We ran PET-OMat-S (machine-learned potential) on ZnLiPt [I4mm] and found that its formation energy is -0.51 eV per atom.